* Sm2Tc3Ga (space group P63/mmc, #194): PBEsol volume 18 Å3/atom
* Bi4Ti9O18 (space group P-1, #2), metal: Li: r²SCAN onset voltage of reduction relative to lithium 1.75 V, Q_red (first step, Li uptake) 78 mAh/g
* LaAgTe2 (space group P21/c, #14): HSE06 computed minimum vertical gap between the valence and conduction bands 1.27 eV, computed band gap in the presence of spin-orbit coupling 1.04 eV
* Fe4NiSn4 (space group C2/m, #12): r²SCAN volume 18 Å3/atom
* Li4Ca3Si2N6 (space group C2/c, #15): an estimate of Ce³⁺'s light (r2SCAN+U ΔSCF and a learned potential's force constants, scaled to measurement) estimated Ce³⁺ 5d→4f emission energy 1.34 eV
* NaHf4Sn2B6 (space group P-3m1, #164): r²SCAN shear modulus of elasticity 92 GPa, Young's modulus 226 GPa
* Zr3TlC2 (space group P63/mmc, #194): r²SCAN shear modulus of elasticity 97 GPa, Young's modulus 239 GPa
* IrO2 (space group Pa-3), (111) surface: r²SCAN adsorption energy E_ads of H at the r2SCAN level -1.07 eV, r²SCAN adsorption energy of CH3 0.08 eV, ΔE(H*) − ΔE(CH3*) computed with r2SCAN -1.15 eV
* PtIn (space group P213), no spin: r²SCAN volume 18 Å3/atom
* Ni2Ir3Pt3 (space group P4/mmm, #123): r²SCAN (remark: the magnetic order is undecided) net magnetic moment μ 0.4 μ_B/atom
* PdSbSe (space group P213): RPBE (remark: on (100)) RPBE electric double-layer capacitance 14.4 μF/cm², zero-charge potential calculated with the RPBE functional -0.10 V
* CsTi3O6 (space group Immm, #71): HSE06 computed minimum vertical gap between the valence and conduction bands 0.57 eV